{"compound": "amorphous InGaZnO4 with 6.9 OH per nm²", "system": "O atom (bonded to H and C, and to Ga of the surface; donating an H bond to O) of intact adsorbed EtOH, coverage 0.86 per nm²", "method": "r2SCAN ΔSCF on r2SCAN+rVV10 geometries", "remark": "its lab check passed, but had no case like this; one small patch, and a learned potential made the glass; the surface is metastable, as it has a lower form", "E_B(O 1s) (adsorbate-free surface E_vac = 0, calibrated to one experimental line) [eV]": 537.50, "ΔE_B(O 1s) relative to the substrate line [eV]": 2.95, "initial-state contribution to the substrate-referenced oxygen 1s binding-energy shift [eV]": 1.41, "relaxation contribution to the O 1s chemical shift with respect to the substrate peak [eV]": 1.54}